## β-Si3N4(0001) with surface group densities of 6.0 nm⁻² for NH2 and 6.0 nm⁻² for NH, etch step (*N)2(*NH)SiCl + H2O(g) → (*N)2(*NH)Si(OH) + HCl(g) (H2O replacing Cl), 1.50 nm² cell
RPBE//r²SCAN+rVV10 results
remark: not checked against measurements; a better way to the gas may need less
desorption energy of the gaseous product: -0.19 eV

## Si0.5Ge0.5(100) surface with OH on the Si atom and H on the Ge atom of every dimer, on alternating sides of the dimer row, etch step (*GeH)(*Si)2Si(OH) + HF(g) + H2O(g) → (*GeH)(*Si)SiF(OH) + *SiH + H2O(g) (HF breaking the Si-Si back bond, with H2O as the proton's relay), at the Si that starts bonded to O at 1.66, Si at 2.35, Si at 2.36 and Ge at 2.47 Å, whose 2.35 Å bond breaks, 1.22 nm² cell
rev-vdW-DF2//r²SCAN+rVV10 results
remark: not checked against measurements; a better way to the gas may need less; one random arrangement of the alloy; other bonds change too
desorption energy of the gaseous product: 0.44 eV

## α-quartz SiO2(0001), fully dehydroxylated, Si–O–Si bridged, etch step (*O)3SiF + HF(g) + H2O(g) → (*O)2SiF2 + *OH + H2O(g) (HF breaking the Si-O back bond, with H2O as the proton's relay; once the site has reacted with 1 HF), 1.44 nm² cell
HSE06-D3(BJ)//r²SCAN+rVV10 with a ωB97M-V cluster correction results
remark: not checked against measurements; a better way to the gas may need less
desorption energy of the gaseous product: 0.47 eV

## pristine (1-102) facet of α-Al2O3, etch step *OH + *OH → *O + H2O(g) (H2O forming from OH and a neighbouring OH; once the site has reacted with 2 HBr), 1.22 nm² cell
HSE06-D3(BJ)//r²SCAN+rVV10 results
remark: not checked against measurements; includes a rearrangement after desorption
desorption energy of the gaseous product: 1.42 eV